Compound; Case; Method; Remark; Final-state relaxation term in BE(Zn 2p3/2) − BE(substrate Zn 2p3/2) [eV]
hydroxylated wurtzite ZnO(0001), with 5.6 bridging OH per nm²; "surface Zn atom (bonded to 3 O, and to O of the adsorbate; 1.2 Å below the adsorbate-free surface's top heavy atom; one of 2 alike) beside intact adsorbed H2O2, coverage 0.92 per nm²"; r2SCAN ΔSCF on r2SCAN+rVV10 geometries; "the slab has an unscreened polarization field; at best metastable, as a reacted form is lower; a bond of the surface opens"; 0.31